Simulation summary

## cubic SiC (space group F-43m, cubic), Ta_Si at the C core of the 90° Shockley partial dislocation, Burgers vector 1/6⟨112⟩, line along ⟨110⟩, glide plane (111), core structure: glide set, with the double-period reconstruction, one defect per 12.3 Å of line
HSE06 on r²SCAN geometries results
remark: not checked against measurements
most stable charge state at the dislocation core with the Fermi level at mid-gap: 1 e
most stable charge state in the bulk with the Fermi level at mid-gap: 1 e
ε(+1/-1) − E_VBM,bulk at the core: 1.57 eV